Calculated properties

Formula; Symmetry; Case; Theory; Result
monoclinic MgTa3H5; Cm; compare: mixture; DFT-LDA; "volume in LDA 9.11 Å³ per atom; formation energy in LDA -0.316 eV per atom"
monoclinic Fe3VO6; C2/m; -; r2SCAN+U; density 4.77 g/cm³
alpha-technetium trichloride; -; -; r2SCAN+rVV10; calculated band gap 1.0 eV
triclinic NbSe2Br2; P-1; -; HSE06+D3; "calculated least direct gap 1.84 eV; density 5.57 g/cm³; energy above competing phases -33 meV/atom"